DFT results

Q: What does PBEsol (partly with r2SCAN force constants) + T-matrix and Boltzmann transport give for W at the Ga position (W_Ga) in indium gallium zinc oxide (ZnInGaO4) (space group R3m, rhombohedral) (ordered approximant, net defect charge +3 e, 1×10²⁶ defects/m³, e-ph scattering omitted) (remark: the same calculation in r2SCAN missed its lab check on dopants that give free carriers; the real, disordered material conducts heat much less well)?
A: The average phonon-defect scattering rate at 1 THz due to the mass difference only is 0.33 ns⁻¹ and the average phonon-defect scattering rate at 1.5 THz due to the mass difference only is 2.3 ns⁻¹.